Calculated properties

r2SCAN+rVV10 run on CdZn3Te4 (I-42m), neutral missing Te atom finished: total magnetic moment change ΔM upon vacancy formation = 0.00 μB
r2SCAN meta-GGA run on monoclinic Ni4B3(001), nonmagnetic calculation finished: surface formation energy = 2.11 J/m²